DFT results

formula  space group  case  method  remark  computed bandgap energy [eV]
LaH2Cl  R-3m, No. 166  freestanding sheet, 3-layer stack  HISS  -  3.6
CaNiAsN(100) surface  P4/nmm, No. 129  thickness t = 5.5 Å  LDA  -  0.0
LaRu2Ge2  I4/mmm  (100) surface, 8.5 Å film  HSE12s  -  0.0
La4SiGeBr4  P2/m, No. 10  -  HSE06+D3(BJ)  -  0.6
MnFe2Ni2(0001) surface  R-3m, No. 166  thickness t = 12.0 Å  LDA  -  0.0
Ti3Se3S2Te  Cm, No. 8  -  HSE06+D3(BJ)  -  0.0
SnGeO3  Cmcm  -  HSE06+D3(BJ)  -  1.3
titanium(III) oxide  -  thin film exposing the (11-20) face, ~8 Å thick  HSEsol  doubtful  0.4
MgAu7Al2  I4/mmm, No. 139  -  HSEsol  -  0.0
NaAg2AsO4  I-42m, No. 121  -  OFR2  -  0.6
MnFe3Pt2Al6  I4mm, No. 107  -  BEEF-vdW  -  0.0
In3GaB4As6Sb2  P1, No. 1  -  r2SCAN+D3(BJ)  -  0.0
HfRh6Al5(010) surface  Cmmm, No. 65  thickness t = 12.6 Å  HSE  -  0.0
BaCuAgO2  C2/c, No. 15  -  WC  -  1.8
Ag4Cu(100) surface  P4/nmm, No. 129  thickness t = 4.3 Å  r²SCAN  -  0.0
PbClBr  Pnma, No. 62  -  GGA-PBEsol  -  3.3
Nb2W2Mo(110) surface  Fmm2, No. 42  thickness t = 5.2 Å  HSE  -  0.0
CsHO  Pnma  (100) surface, 6.6 Å film  HISS+SOC  -  4.4
CaTlBr3  P21/m, No. 11  freestanding sheet, 1L  LDA  -  3.7
ZnAlAsS(11-20) surface  R3m, No. 160  thickness t = 7.8 Å  N12  -  2.1
Cs4KCuBi2  R-3m, No. 166  -  HSE  -  0.6
BaRh2In5(010) surface  Immm, No. 71  thickness t = 15.6 Å  HSE  -  0.0
TaWS2Se2  Cm  -  HSE06+D3(BJ)  -  0.0
Pb5STe4(11-20) surface  R-3m, No. 166  thickness t = 4.5 Å  HSE  -  1.8
V3W3Ge2  R32, No. 155  -  GGA-PBEsol  -  0.0
Ru3Pt2Ag  Cm  (010) surface, 6.8 Å film  GGA-PBEsol  -  0.0
scandium tantalate  Pmn21, No. 31  -  HSE  -  5.8
Zr4TaC4(100) surface  I4/m, No. 87  thickness t = 14.5 Å  HSE  -  0.0
InGaSe2  Pmma, No. 51  freestanding sheet, 1L  rVV10  -  1.3
BaCaCdAs2(100) surface  Cmc21, No. 36  thickness t = 4.4 Å  GGA-PBEsol  -  0.7
Cd4S3Te(010) surface  Cm, No. 8  thickness t = 8.5 Å  HISS+SOC  -  2.8
La3AuGa3Ge2(10-10) surface  P-62m, No. 189  thickness t = 12.6 Å  GGA-PBEsol  -  0.0